{"formula": "Rh4IrCo3Ti4", "sg": "P2/c", "xc": "MACE-MPA-0 (machine-learned potential)", "energy of mixing from TiIrRh and TiCoRh in the P2/c structure [meV/atom]": 6.077}
{"formula": "Ti2CoIrRh2", "sg": "P2/c", "xc": "MACE-MPA-0 (machine-learned potential)", "energy of mixing from TiIrRh and TiCoRh in the P2/c structure [meV/atom]": -2.216}